First-principles data

[r2SCAN+rVV10] one Cd atom on free-standing graphene with a 21.8° tilt boundary of pentagons and heptagons, where it lands: Q_B(Cd) = 0.03 e, Hirshfeld spin moment of Cd = 0.00 μB, total magnetic moment = 0 μB, nearest-neighbour Cd–C distance = 3.41 Å